formula & space group & functional & narrowing of the bands at the Fermi level by G0W0 from r2SCAN [%] & occupied bandwidth by G0W0 from r2SCAN [eV] & quasiparticle weight Z at the Fermi level by G0W0 from r2SCAN \\
\hline
BaBiO$_{3}$ & Pm$\bar{3}$m & G0W0@r²SCAN & -7 & 14.38 & 0.669 \\
Sn$_{5}$S$_{6}$ & C2/m & G0W0@r²SCAN & -2 & 8.59 & 0.704 \\
Hf$_{3}$Se$_{2}$ & I4/mmm & G0W0@r²SCAN & 2 & 7.30 & 0.688 \\
LiZr$_{3}$Te$_{6}$ & P$\bar{3}$m1 & G0W0@r²SCAN & -7 & 5.71 & 0.677 \\
Rb2Sb3Te6 & C2/m & G0W0@r²SCAN & -1 & 4.73 & 0.652 \\
ZrS & P4/nmm & G0W0@r²SCAN & 2 & 7.96 & 0.702 \\